## CdHgAsBr (Pmma, orthorhombic), nanosheet, number of layers: 1
HSE06+D3 results
electron affinity: 3.74 eV

## pyrite-type PtP2 (Pa-3), Te substituting for P, 1 in 32
WC results
remark: doubtful: it includes the strain energy of another functional's geometry
substitution energy: 2.28 eV